According to DFT-r2SCAN, a sheet of Sc2O2ClBr has a calculated largest energy gap near the Fermi level of 3.772 eV and a calculated HOMO-LUMO energy gap ΔE_HL of 3.772 eV.